Ba2Pt3AuBi4 (space group P-4m2) | r2SCAN+rVV10 | Fermi-level density of states 0.47 per eV per atom
monoclinic CaCs₂S₄Zn₂ (space group C2/m, #12) | r2SCAN+rVV10 | average QTAIM atomic volume of Cs 35.5 Å^3 | average QTAIM atomic volume of Ca 13.2 Å^3 | average QTAIM atomic volume of Zn 13.1 Å^3 | average QTAIM atomic volume of S 31.0 Å^3